{"formula": "Th2N2S", "sg": "P-3m1", "xc": "r2SCAN", "unsigned quadrupole coupling constant (QCC) of N [MHz]": 0.247, "frequency of the uppermost N NQR line [MHz]": 0.185, "main component Vzz of the EFG tensor at S [×10²¹ V/m²]": 1.43, "S quadrupolar asymmetry parameter ηQ": 0.00, "unsigned quadrupole coupling constant (QCC) of S [MHz]": 2.39, "frequency of the uppermost S NQR line [MHz]": 1.20}
{"formula": "C5H12ClNO", "sg": "P21/c, #14", "xc": "r2SCAN+rVV10", "unsigned quadrupole coupling constant (QCC) of N [MHz]": 0.915, "frequency of the uppermost N NQR line [MHz]": 0.761, "main component Vzz of the EFG tensor at Cl [×10²¹ V/m²]": -2.64, "Cl quadrupolar asymmetry parameter ηQ": 0.70, "unsigned quadrupole coupling constant (QCC) of Cl [MHz]": 5.21, "frequency of the uppermost Cl NQR line [MHz]": 2.81}